Computed values

Q: What does EAM (force field) give for W2Cu5Pt7Au2 (space group I-42m)?
A: The lowest optical phonon at the zone centre (negative if imaginary) is 59.07 cm⁻¹.

Task: estimate the PET-OMat-S (machine-learned potential) result for vanadium indium carbide (V2In2C) (space group P63/mmc).
Answer: lowest optical phonon at the zone centre (negative if imaginary) 49.01 cm⁻¹

Q: What does N12 give for Ag2ZnSnSe3Te (space group Cm)?
A: The lowest optical phonon at the zone centre (negative if imaginary) is 39.67 cm⁻¹.

Q: What does GGA-PBEsol give for CaLaPTe (space group R3m)?
A: The lowest optical phonon at the zone centre (negative if imaginary) is 95.75 cm⁻¹.

Q: What does SevenNet-l3i5+D3(BJ) (machine-learned potential) give for potassium lanthanum zirconium oxide (KLaZr2O6) (space group C2/m)?
A: The lowest optical phonon at the zone centre (negative if imaginary) is -31.65 cm⁻¹.

Task: estimate the PET-OMAD-S (machine-learned potential) result for ordered Ga0.6Al0.4P0.8Sb0.2 (space group Imm2).
Answer: lowest optical phonon at the zone centre (negative if imaginary) 53.99 cm⁻¹

Q: What does EAM (force field) give for Co5Ni4 intermetallic (space group I4/mmm)?
A: The lowest optical phonon at the zone centre (negative if imaginary) is 163.8 cm⁻¹.

Task: estimate the GGA-PBEsol result for indium aluminum arsenide (InAl2As3) (space group Imm2) (-1% axial strain in the [001] direction).
Answer: lowest optical phonon at the zone centre (negative if imaginary) 64.97 cm⁻¹

Q: What does GGA-PBEsol give for MnCo2Tl3 intermetallic (space group P4/mmm)?
A: The lowest optical phonon at the zone centre (negative if imaginary) is 51.20 cm⁻¹.

Task: estimate the PET-OMat-S (machine-learned potential) result for FeCoPd4Cu10 intermetallic (space group C2/m).
Answer: lowest optical phonon at the zone centre (negative if imaginary) 75.86 cm⁻¹

Task: estimate the DFT-LDA result for Zn8Sn intermetallic (space group I4/mmm).
Answer: lowest optical phonon at the zone centre (negative if imaginary) 74.88 cm⁻¹

Task: estimate the GGA-PBEsol result for Co2Ni3Al3 (space group P4/mmm).
Answer: lowest optical phonon at the zone centre (negative if imaginary) 118.1 cm⁻¹

Q: What does optB88-vdW give for LiTaOsSn intermetallic (space group F-43m)?
A: The lowest optical phonon at the zone centre (negative if imaginary) is 144.6 cm⁻¹.

Q: What does GGA-PBEsol give for LaAgGa2Al (space group I-4m2)?
A: The lowest optical phonon at the zone centre (negative if imaginary) is 66.04 cm⁻¹.

Task: estimate the MACE-MPA-0 (machine-learned potential) result for Sc2TiPd (space group P4/mmm).
Answer: lowest optical phonon at the zone centre (negative if imaginary) 110.7 cm⁻¹

Task: estimate the SevenNet-l3i5 (machine-learned potential) result for MoPd7 intermetallic (space group P-6m2).
Answer: lowest optical phonon at the zone centre (negative if imaginary) 34.10 cm⁻¹